Computed values

| Compound | Space group | Case | Method | Shortest O-Ru interatomic distance [Å] | O offset from the nearest ideal Ru position [Å] |
|---|---|---|---|---|---|
| Ru | P6$_{3}$/mmc | $\mathrm{O_{i}}$, ground-state configuration, O adjacent to 4 Ru | r2SCAN | 1.88 | 1.49 |